DFT-PBEsol predicts that Al$_4$Co$_4$TaTi (Cmmm) has an alloy formation enthalpy from the I4/mmm parent compounds TiCo$_2$Al$_2$ and TaCo$_2$Al$_2$ of -6.993 meV/atom, a VRH Poisson's ratio of 0.294, a longitudinal sound velocity v$_l$ (polycrystalline) of 6.123 km s⁻¹, a transverse acoustic velocity v$_T$ in polycrystalline form of 3.307 km s⁻¹ and an elastic Debye temperature θ$_D$ of 466.3 K.